First-principles data

a-MoO3 vs. a-SiO2 substrate pair (the former modeling Mo native oxide with 4.1 OH/nm², the latter with 4.1 OH/nm²), initial uptake of (1-ethyl-1,4-cyclohexadiene)(ethylbenzene)ruthenium with no inhibitor, precursor at 10 Pa
functional: transition-state theory on r2SCAN+rVV10 (no better than guessing on published processes)
remark: this method missed its lab check on sticking probabilities; first steps on ideal surfaces, not a film's selectivity; one patch of a glass that a learned potential made; the limits are for a further step that takes 1 s or no time; the reference surface relaxed to a lower form; the slab has a lower form; this approach missed its lab check on selectivity; uptake on SiO2 is rough; uptake on oxidised Mo may be too high
lower limit of log10 of the uptake rate on oxidised Mo over that on SiO2 (150 °C): 0.0
lower limit of log10 of the uptake rate on oxidised Mo over that on SiO2 (250 °C): 0.2
lower limit of log10 of the uptake rate on oxidised Mo over that on SiO2 (350 °C): 0.9
upper limit of log10 of the uptake rate on oxidised Mo over that on SiO2 (150 °C): 4.4
upper limit of log10 of the uptake rate on oxidised Mo over that on SiO2 (250 °C): 7.4
upper limit of log10 of the uptake rate on oxidised Mo over that on SiO2 (350 °C): 8.5